rhombohedral protactinium tin chloride (PaSnCl6) (R-3, #148) was studied in r2SCAN+rVV10, where its magnetic moment at the Pa site equals 0.93 Bohr magnetons.
Within r2SCAN meta-GGA, orthorhombic molybdenum nickel arsenide (MoNiAs) (Pnma, #62) is found to have a magnetic moment at the Mo site of 0.61 Bohr magnetons and a magnetic moment at the Ni site of 0.08 Bohr magnetons.
LaMnAuGe2 (I-4m2) was studied in r2SCAN meta-GGA, where its magnetic moment at the La site equals 0.04 Bohr magnetons, its magnetic moment at the Mn site equals 3.92 Bohr magnetons, its magnetic moment at the Au site equals 0.04 Bohr magnetons and its magnetic moment at the Ge site equals -0.05 Bohr magnetons.
rhombohedral sodium chromium vanadium selenide (Na3CrV3Se8) (R-3m, #166) was studied in r2SCAN meta-GGA, where its magnetic moment at the Cr site equals 2.99 Bohr magnetons and its magnetic moment at the V site equals 1.73 Bohr magnetons.
rhombohedral Mn2NiO24P6Ti3 (R3, #146) was studied in r2SCAN+U, where its magnetic moment at the Ni site equals 1.74 Bohr magnetons.
monoclinic rubidium lead plutonium bromide (RbPb2PuBr8) (P2/m, #10) was studied in r2SCAN+rVV10, where its magnetic moment at the Pu site equals 4.80 Bohr magnetons.
tetragonal potassium sodium cerium fluoride (K2NaCeF8) (I-4m2, #119) was studied in r2SCAN meta-GGA, where its magnetic moment at the Ce site equals -0.04 Bohr magnetons and its magnetic moment at the F site equals 0.13 Bohr magnetons.
rhombohedral potassium plutonium oxide (K6PuO6) (R-3, #148) was studied in r2SCAN+U, where its magnetic moment at the Pu site equals 2.23 Bohr magnetons and its magnetic moment at the O site equals -0.09 Bohr magnetons.